Simulation summary

transition-state theory on rev-vdW-DF2//r²SCAN+rVV10 gives the reaction O-H* + Al(iBu)3 → O-Al(iBu)2* + isobutane (Al(iBu)3 = triisobutylaluminium) at a full inhibitor layer of (dimethylamino)trimethylsilane (bound by SiMe3(NMe2) + H* → SiC3H9* + C2H7N; 0.7 per nm²) on SiOCH, modeled as methylated amorphous SiO2 with 2.8 Si-CH3 and 1.4 OH per nm² (1.45 nm² surface unit cell, gas-phase pressure of 10 Pa) (remark: not checked against measurements; one patch of a glass that a learned potential made; the slab may have a lower form; with estimated vibrations) an Arrhenius E_a of the reaction from the adsorbed state at 250 °C of 1.44 eV, a log10 of the surface reaction rate constant relative to the adsorbed state, k in s⁻¹, T = 250 °C of -2.1, a log10 of the backward rate constant (s⁻¹) at 250 °C of -10.8 and a log10 of the reaction probability per impingement at T = 250 °C of -15.0.

transition-state theory on r²SCAN+rVV10 gives the reaction Mo(CO)6 → Mo(CO)5* + CO* at a full inhibitor layer of ethanol (bound by EtOH → C2H5O* + ½ H2; 6.7 per nm²) on bare TiN(100) (1.78 nm² cell, gas at 10 Pa) (remark: not checked against measurements; from a constrained structure, not a true saddle; its electronic state is in doubt; with estimated vibrations) an Arrhenius E_a of the reaction from the adsorbed state at 250 °C of 1.79 eV, a log₁₀ of the Arrhenius prefactor for the surface reaction starting from the adsorbed state, in s⁻¹, at 250 °C of 10.6, a log10 of the surface reaction rate constant relative to the adsorbed state, k in s⁻¹, T = 250 °C of -6.6 and a log10 of the forward rate per site in s⁻¹ at 250 °C, ignoring the reverse reaction of -16.6.